First-principles data

When monoclinic Hf₃Zn₂Al₄ (C2/m) is calculated with r²SCAN, the density of states at the Fermi level is 0.26 per eV per atom.

When cubic Ba₂IrPtZn₆ (Fm3̄m) is calculated with r²SCAN, the density of states at the Fermi level is 0.21 per eV per atom.

We ran r²SCAN+rVV10 on tetragonal AuGeSb₂ (I4̄2d) and found that its density of states at the Fermi level is 0.42 per eV per atom.

When orthorhombic Ti₂TaPt₃ (Imma) is calculated with r²SCAN, the density of states at the Fermi level is 0.62 per eV per atom.

When tetragonal MnHfN₂ (I4₁/amd) is calculated with r²SCAN, the density of states at the Fermi level is 0.16 per eV per atom.

We ran r²SCAN on monoclinic Pd₄Pt₅Ag₂ (C2/m) and found that its density of states at the Fermi level is 1.13 per eV per atom.

We ran r²SCAN on tetragonal Sc₂Mg₃Ag₂Au (P4̄m2) and found that its density of states at the Fermi level is 0.52 per eV per atom.

When Li4MnBr6F (F-43m) is calculated with r²SCAN+U+rVV10, the density of states at the Fermi level is 0.33 per eV per atom.

When orthorhombic ScRhAl₂ (Pnma) is calculated with r²SCAN, the density of states at the Fermi level is 0.33 per eV per atom.

When monoclinic La₃AgSn (C2/m) is calculated with r²SCAN, the density of states at the Fermi level is 0.83 per eV per atom.

When tetragonal YSc₂Ag₂ (P4/mbm) is calculated with r²SCAN, the density of states at the Fermi level is 1.03 per eV per atom.

We ran r²SCAN on hexagonal Y₂Co₃Si (P6₃/mmc) and found that its density of states at the Fermi level is 0.51 per eV per atom.